When YAl2InN4 [Cmmm] is calculated with PET-OMat-S (machine-learned potential) (remark: doubtful: the cell and its end members may not have kept one structure), the ΔH_mix relative to YAl3N4 (Cmmm) and YIn3N4 (Cmmm) is 194.6 meV per atom.